| formula | symmetry | system | functional | remark | ⁹¹Zr anisotropic hyperfine coupling constant b (A∥ = a + 2b) [MHz] |
|---|---|---|---|---|---|
| monoclinic zirconium oxide | P21/c | strontium on the zirconium site (Sr_Zr), charge -1, spin 1/2, about C1 symmetry, nucleus: Zr with 7 O at 2.05 to 2.26 Å, 6.83 Å from the atom with the most spin | DD-PBE0 on HSE06 geometries | this charge is never the stable one; the isotropic part lacks core polarization | -0.26 |